First-principles data

| crystal | space group | system | theory | result |
|---|---|---|---|---|
| Rh5Ni | P4/mmm | - | r²SCAN | density of states within about 0.2 eV of the Fermi level 1.379 states/eV per atom |
| RbK2I3 | #164 | neutral iodine-site vacancy (next to 3 K and 3 Rb), periodic cell with 24 atoms | HISS | calculated widest gap near the Fermi level 3.953 eV; calculated gap between filled and empty levels 0.274 eV; net spin moment of the cell 1 μB; largest spin moment on one atom 0.027 μB |